Calculated properties

Q: What does a learned potential, on slabs that it relaxed and DFT didn't give for orthorhombic Ca3Bi2O (space group No. 63)?
A: The mean surface energy of the equilibrium shape, from slabs that a learned potential relaxed and DFT didn't is 0.683 J/m², the share of the equilibrium shape on its main form of face, from slabs that a learned potential relaxed and DFT didn't is 29 %, the flatness of the equilibrium shape, from slabs that a learned potential relaxed and DFT didn't is 1.12, the elongation of the equilibrium shape, from slabs that a learned potential relaxed and DFT didn't is 1.03 and the sphericity of the equilibrium shape, from slabs that a learned potential relaxed and DFT didn't is 0.95.

Task: estimate the a learned potential, on slabs that it relaxed and DFT didn't result for alpha-SrSiO3 (space group C2/c).
Answer: mean surface energy of the equilibrium shape, from slabs that a learned potential relaxed and DFT didn't 0.95 J/m², share of the equilibrium shape on its main form of face, from slabs that a learned potential relaxed and DFT didn't 25 %, flatness of the equilibrium shape, from slabs that a learned potential relaxed and DFT didn't 1.09, elongation of the equilibrium shape, from slabs that a learned potential relaxed and DFT didn't 1.356 and sphericity of the equilibrium shape, from slabs that a learned potential relaxed and DFT didn't 0.91

Q: What does a learned potential, on slabs that it relaxed and DFT didn't give for hexagonal ZrMoP (space group No. 189)?
A: The mean surface energy of the equilibrium shape, from slabs that a learned potential relaxed and DFT didn't is 2.69 J/m², the share of the equilibrium shape on its main form of face, from slabs that a learned potential relaxed and DFT didn't is 45.9 %, the flatness of the equilibrium shape, from slabs that a learned potential relaxed and DFT didn't is 1.02, the elongation of the equilibrium shape, from slabs that a learned potential relaxed and DFT didn't is 1 and the sphericity of the equilibrium shape, from slabs that a learned potential relaxed and DFT didn't is 0.97.

Task: estimate the a learned potential, on slabs that it relaxed and DFT didn't result for tetragonal CeCu4Al8 (space group No. 139) (face: (0 0 1)).
Answer: mean surface energy of the equilibrium shape, from slabs that a learned potential relaxed and DFT didn't 1.37 J/m², share of the equilibrium shape on its main form of face, from slabs that a learned potential relaxed and DFT didn't 29 %, flatness of the equilibrium shape, from slabs that a learned potential relaxed and DFT didn't 1, elongation of the equilibrium shape, from slabs that a learned potential relaxed and DFT didn't 1.03, sphericity of the equilibrium shape, from slabs that a learned potential relaxed and DFT didn't 0.96 and share of the equilibrium shape on {001}, from slabs that a learned potential relaxed and DFT didn't 1.4 %